First-principles data

Q: What does r²SCAN give for the complex formed by a F atom occupying an O lattice site and a P atom occupying a Si lattice site in alpha-quartz SiO₂ (charge 0, C1 symmetry)?
A: The mean P–O distance (defect P to 3 O neighbours) is 1.624 Å, the F–Si bond length at the defect is 1.575 Å and the total spin magnetic moment is 0 μB.

Task: estimate the r2SCAN+rVV10 result for B-doped wurtzite GaN with B on 16.7% of cation sites ((0001) film at -2% biaxial strain, one quasi-random Ga40B8N48 cell) (remark: not checked against measurements).
Answer: ε⊥(0) relative to c at fixed strain 9.27 and ε33^S (static) 11.41

Q: What does LAK give for aluminum on titanium's site in a stack of monoclinic ZrO₂(010) sandwiched between TiN(001) electrodes (in the electrode's outer plane at interface 1, at a site bonded to 5 N + 1 O, 9.2×10¹³ per cm²) (remark: one site in one model; not checked against measurements)?
A: The E_f(EF = electrode Fermi level) vs. fcc Al and hcp Ti is 1.45 eV.

Task: estimate the a mean-field microkinetic model on optB88-vdW//rev-vdW-DF2 (worse than guessing on published processes) result for thermal ALD of CoAl on Al/Co-terminated CoAl(110) from Co(Me-amd)2, then Al(N(CH3)2)3, then H2 (doses: 10 Pa for 2 s then 100 Pa for 10 s then 100 Pa for 10 s, with 5 s purges, Me-amd: N,N'-dimethylacetamidinate) (remark: this model missed its lab check; the model has no sink for the precursor's carbon, so any that stays limits growth; no sign that the precursor is stable).
Answer: upper temperature limit of the ALD window (scanned from 50 to 400 °C) 400 °C

Q: What does rev-vdW-DF2 give for the reaction BN(C(CH3)(NCH3))(CH3)* → Me-amd* + B* on Ru(0001) (Me-amd: N,N'-dimethylacetamidinate) (remark: this method missed its lab check)?
A: The transition-state energy relative to the adsorbed reactant is 1.12 eV.

Q: What does r²SCAN give for a Ga atom (bonded to 4 O; 2.70 Å from the defect) at interstitial H (charge -1; as H on metal; nearest metals Zn at 1.6 Å, Zn at 2.6 Å, Ga at 2.7 Å, Zn at 3.1 Å and In at 3.1 Å) in low-density a-InGaZnO₄ model with ρ = 5.24 g·cm⁻³ (remark: such values missed their lab check; a learned potential made the glass; usually not the lowest form at this charge)?
A: The gallium-71 quadrupolar coupling C_Q is 18.0 MHz and the electric field gradient asymmetry parameter is 0.76.

Q: What does one-shot HSE06 on r2SCAN+rVV10 orbitals and geometries give for an unsupported (210) thin film of brookite-phase TiO₂ with 6 cation layers (indexed on a 9.2 × 5.4 × 5.1 Å cell, bare) (remark: not checked against measurements; one-shot gaps come out too wide in this compound; the k-mesh can miss a band edge)?
A: The electron affinity averaged over both surfaces is 4.04 eV and the computed band gap Eg (counting any surface states) is 4.16 eV.

Task: estimate the PBEsol result for polar orthorhombic (Pca21) HfO₂ ((111) film at +1% biaxial strain, single domain, axis 1 the long one and 3 along the polarization as counted from fluorite) (remark: not checked against measurements).
Answer: elastic stiffness constant C11 363 GPa, elastic stiffness constant C22 392 GPa, elastic stiffness constant C33 385 GPa, elastic stiffness constant C23 125 GPa, elastic stiffness constant C13 105 GPa and elastic stiffness constant C12 137 GPa

Task: estimate the r2SCAN+rVV10//rev-vdW-DF2 result for the reaction Co(CO)3(NO)(g) + 9/2 SiH2I2(g) → CoSi2(s) + 5/2 SiI2(g) + 3 CO(g) + NH3(g) + H2O(g) + 4 HI(g) (remark: this method missed its lab check, putting depositions too far uphill).
Answer: ΔE_elec of reaction 4.31 eV, ΔG at 200 °C with each gas at 1 bar 0.43 eV, ΔG at 300 °C with each gas at 1 bar -0.36 eV and ΔG at 400 °C with each gas at 1 bar -1.15 eV

Q: What does PBEsol give for P21/c monoclinic HfO₂ with 12.5% Al and 6.25% Si cation-site substitution and 3.12% compensating O-site vacancies (stress-free, one quasi-random Hf26Al4Si2O62 cell)?
A: The εr^S (static, mean) is 18.1, the lowest eigenvalue of the clamped static dielectric tensor is 16.0, the intermediate principal static dielectric constant (strain-clamped) is 18.5 and the highest principal component of the static clamped-strain permittivity is 19.9.

Task: estimate the HSE06 on r2SCAN geometries result for an O atom (neighbours Ga at 1.84 Å (which has 4 O), Zn at 2.03 Å (4 O), In at 2.22 Å (5 O), Zn at 2.25 Å (4 O); 3.79 Å from the defect) at an O vacancy holding one H (charge -1; as H on metal; the missing O was bonded to 2 In and 2 Zn; nearest metals Zn at 1.6 Å, In at 1.9 Å, Zn at 2.3 Å, In at 2.8 Å and Zn at 3.5 Å) in amorphous In-Ga-Zn oxide (In:Ga:Zn = 1:1:2) (remark: such values missed their lab check; a learned potential made the glass; metals trap two of the electrons, and in HSE06 such forms are almost never as stable as charge +1).
Answer: ¹⁷O C_Q -2.38 MHz and electric field gradient asymmetry parameter 0.53

Task: estimate the RPBE on r2SCAN+rVV10 geometries result for a shorted capacitor of wurtzite GaN (0001) between N-ended HfN(111) electrodes (8 cation planes thick, rock-salt HfN strained to fit the film, abrupt single-domain model) (remark: the same calculation in r2SCAN+rVV10 missed its lab check; an electrode reconstructed; sensitive to the k-mesh; a band edge is near the Fermi level in r2SCAN+rVV10, so carriers may spill into the film; includes any change in the interface's bonding).
Answer: n-type SBH difference between polarization states (away from minus toward the electrode) -0.34 eV

Task: estimate the PBEsol on HSE06 geometries result for an O vacancy (charge 0; 0.2 Å into the amorphous SiO2 from the interface; nearest its centre are Si at 1.3 Å, Si at 1.4 Å and O at 2.3 Å) in a stack of SiO₂ film on the Si(001) substrate in model 2 (remark: atoms' shifts narrowly missed their lab check; one small model of the interface).
Answer: defect-induced Si 2p core-level binding-energy shift without final-state effects, for an individual atom 1.3 Å from the defect centre 0.14 eV, defect-induced Si 2p core-level binding-energy shift without final-state effects, for an individual atom 1.4 Å from the defect centre -0.35 eV, defect-induced O 1s core-level binding-energy shift without final-state effects, for an individual atom 2.3 Å from the defect centre 0.14 eV, defect-induced O 1s core-level binding-energy shift without final-state effects, for an individual atom 2.4 Å from the defect centre 0.07 eV, defect-induced O 1s core-level binding-energy shift without final-state effects, for an individual atom 2.5 Å from the defect centre 0.09 eV and initial-state ΔBE(Si 2p) due to the defect (single atom, lower ΔBE of 2 site types 3.3 Å from defect center) 0.11 eV

Task: estimate the RPBE//r2SCAN+rVV10 result for the reaction Mg(Me2amd)* + Cl* → Mg vacancy + MgCl(Me2amd)(g) (Me2amd = N,N'-dimethylacetamidinate) at a top Mg atom (originally bonded to 5 Cl) on MgCl₂ surface with (101̄4) orientation (1.56 nm² cell) (remark: not checked against measurements).
Answer: E_des(etch product) 1.30 eV

Q: What does harmonic transition-state theory on r2SCAN+rVV10//rev-vdW-DF2 give for Cl atom transfer from adsorbed TiCl₄ to the Si-terminated C54-TiSi₂(111) surface, leaving TiCl₃* (remark: the same calculation in rev-vdW-DF2 missed its lab check on barriers)?
A: The log10 of the forward rate coefficient in s⁻¹ at 200 °C is 10.2, the log10 of the forward rate coefficient in s⁻¹ at 300 °C is 10.6, the log10 of the forward rate coefficient in s⁻¹ at 400 °C is 10.9, the log10 of the backward rate constant in site⁻¹ s⁻¹ at 300 °C and unit coverages is 9.4 and the log10 of the probability of reaction per surface impingement from the gas at 300 °C is -0.1.

Q: What does RPBE ΔSCF on r2SCAN+rVV10 geometries give for a C atom (in C3H9Si; bonded to 3 H and Si; one of 3 alike) of the adsorbed product of the step SiMe3(NMe2) → SiMe3* + NMe2* on bare Pt(111) (coverage 0.94 per nm²) (remark: not checked against measurements; the program warned about the relaxation's electronic state; the product may have lower forms)?
A: The C 1s BE shift from C attached to 3 H and one Si in TMSDMA vapor, after addition of the adsorbate-free substrate's work function is -0.95 eV.

Q: What does r²SCAN give for an In atom (bonded to 6 O; 3.89 Å from the defect) at interstitial H (charge -1; as H on metal; nearest metals Zn at 1.6 Å, Ga at 1.8 Å, In at 3.1 Å, Ga at 3.2 Å and Ga at 3.2 Å) in a-InGaZnO (In:Ga:Zn = 1:2:1) (remark: such values missed their lab check, which had only other elements; a learned potential made the glass; usually not the lowest form at this charge; the sign means little, as η is near 1)?
A: The quadrupole coupling constant C_Q of ¹¹⁵In is 176 MHz and the electric field gradient asymmetry parameter is 0.97.

Q: What does r2SCAN+rVV10 give for Lu-doped wurtzite Ga₀.₇₅Sc₀.₂₅N with Lu on 8.33% of cation sites (stress-free, one quasi-random Ga32Sc12Lu4N48 cell, single domain)?
A: The clamped-ion term e33^(0) is -0.84 C/m2, the internal-strain term of e33 is 2.74 C/m2 and the clamped-ion elastic constant C33 is 359 GPa.

Q: What does transition-state theory with Eckart tunneling on ωB97M-V//ωB97X-D3(BJ) give for the gas-phase reaction MoF6 + SiH(NH2)3 → MoHF5 + SiF(NH2)3 (second reactant: a molecular model of a hydride on nitride; surface modeled: silicon nitride) (remark: not checked against measurements)?
A: The log10(k∞/k_coll) at 100 °C is -9.7, the log10(k∞/k_coll) at 200 °C is -8.8, the log10(k∞/k_coll) at 300 °C is -8.2 and the log10(k∞/k_coll) at 400 °C is -7.8.

Q: What does rev-vdW-DF2 give for CH3CHCH2 adsorbed on Co(0001) (remark: this method missed its lab check)?
A: The adsorption energy (negative values indicate binding) is -1.15 eV and the formation energy (reference species: CH₄(g), H₂(g)) is 1.68 eV.

Q: What does transition-state theory on r2SCAN+rVV10 give for tricarbonyl(trimethylenemethane)ruthenium adsorbed on a full inhibitor layer of benzenethiol (bound by PhSH → C6H5S* + ½ H2; 2.8 per nm²) on bare TiN(100) slab (1.78 nm² cell, gas at 10 Pa) (remark: not checked against measurements; its electronic state is in doubt; with estimated vibrations)?
A: The lg θeq for molecular adsorption at 250 °C, with no reactions considered is -9.4.

Task: estimate the transition-state theory on rev-vdW-DF2 result for a lone Mn atom on otherwise adsorbate-free θ-TaN(0001) with Ta as the outermost layer (remark: the same calculation in r2SCAN+rVV10 missed its lab check on barriers; only a scale, as the barrier is under 3 kT).
Answer: site-to-site jump frequency per path along the easiest direction at 25 °C 1.2e+11 s⁻¹, site-to-site jump frequency per path along the easiest direction at 100 °C 1.7e+11 s⁻¹, site-to-site jump frequency per path along the easiest direction at 250 °C 2.4e+11 s⁻¹ and site-to-site jump frequency per path along the easiest direction at 400 °C 3e+11 s⁻¹

Task: estimate the ωB97M-V/SMD//B3LYP-D4 with no outer waters result for [Ni(C₅H₅N)(H₂O)₅]²⁺ dissolved in water (octahedral, triplet, ligand bound by 1 ring N; ligand, in any protonation state: pyridine).
Answer: HOMO level -10.031 eV, lowest virtual orbital energy εL (possibly a diffuse state) 0.439 eV, solvation free energy (continuum model) -819.4 kJ mol⁻¹ and dipole moment about the center of mass 4.56 D

Task: estimate the HSE06 (relaxed in HSE06) result for H at an interstitial site in amorphous In-Ga oxide (In:Ga = 1:2 at. ratio) (180-atom sample no. 5, Fermi level at the conduction band minimum, against ½H2) (remark: a learned potential made the glass; not checked against measurements; includes a lasting rearrangement of the glass).
Answer: formation energy E_f at the most favorable site for OH with two neighboring trapped electrons at charge -1 0.08 eV

Task: estimate the r²SCAN result for Se on N's site in β-Si3N4 [P63/m] (on the N site with 3 Si neighbours at a mean 1.73 Å, net spin 0 μB at charge +1 and 1 μB at charge 0, in a metastable form at charge +1) (remark: one charge is never the lowest (negative U); such values missed their lab check).
Answer: relaxation energy in charge state +1, from the equilibrium geometry of charge state 0 2.46 eV

Q: What does RPBE//rev-vdW-DF2 give for the reaction SiH3F* → SiH3* + F* on Si-terminated tetragonal WSi2(112) (remark: not checked against measurements)?
A: The reaction energy for separately adsorbed reactants and products is -1.24 eV.

Q: What does rev-vdW-DF2 with HSE06 band edges give for substitutional Ca in Ge (with the pure elements as reservoirs) (remark: an unsure finite-size correction; not converged with the cell's size; not checked against measurements)?
A: The E_form (EF at midgap) is 0.88 eV and the preferred defect charge q with the electron chemical potential at mid-gap is -2 e.

Q: What does DD-r2SCAN give for Y on La's site in hexagonal La2O3 [P-3m1] (net spin 0 μB at charge 0 and 1 μB at charge -1) (remark: from an extrapolated curve; such values missed their lab check)?
A: The relaxation energy in charge state -1, from the equilibrium geometry of charge state 0 is 0.90 eV and the Huang–Rhys factor S for relaxation in charge state -1 from the geometry of charge state 0 is 30.

Q: What does transition-state theory with Eckart tunneling on PW6B95-D3(BJ)//ωB97X-D3(BJ) give for the gas-phase reaction Ru(C2H5)Cp(CO)2 + C6H5OH → Ru(OC6H5)(C2H5)(CO)2 + CpH (second reactant: a molecular model of a phenolic hydroxyl; surface modeled: an oxidised carbon mask, or a resist) (remark: not checked against measurements; part of the path wasn't followed, so the barrier may be higher)?
A: The log10(k∞/cm³ molecule⁻¹ s⁻¹) at 100 °C is -32.5, the log10(k∞/cm³ molecule⁻¹ s⁻¹) at 200 °C is -29.1, the log10(k∞/cm³ molecule⁻¹ s⁻¹) at 300 °C is -26.8 and the log10(k∞/cm³ molecule⁻¹ s⁻¹) at 400 °C is -25.2.

Q: What does DD-RSH-CAM give for interstitial W in beta-Ga2O3 [C2/m] (remark: a lower state may be missing; spin-orbit coupling matters here, and is left out; less sure for a partly filled d or f shell; a charge may not be stable; the host's gap may be too wide; this method missed its lab check)?
A: The charge-state transition level (4+/3+) referenced to the VBM is 4.34 eV, the charge-state transition level (4+/3+) under the CBM is 1.41 eV, the charge-state transition level (3+/2+) referenced to the VBM is 4.38 eV and the charge-state transition level (3+/2+) under the CBM is 1.36 eV.

Q: What does r2SCAN on r2SCAN+rVV10 geometries give for a surface N atom (bonded to 3 Al, and to Hf of the adsorbate; 0.2 Å above the adsorbate-free surface's top heavy atom) beside the adsorbed product of the step Hf(NMe2)4 → Hf(NMe2)3* + NMe2* on bare AlN(10-10) (coverage 1.08 per nm²) (remark: the product may have lower forms)?
A: The N Bader charge (ground state) is -2.21 e and the net Bader charge of the core-ionized nitrogen atom, core-hole charge included is -1.68 e.

Task: estimate the r2SCAN+rVV10 result for oxygen-deficient ferroelectric o-phase HfO₂ (Pca2_1), uncompensated, O-site vacancy fraction 1.56% ((001) film at -2% biaxial strain, Hf32O63 cell, single domain, axis 1 the long one and 3 along the polarization as counted from fluorite) (remark: not checked against measurements).
Answer: elastic stiffness constant C44 103 GPa, elastic stiffness constant C55 111 GPa and elastic stiffness constant C66 160 GPa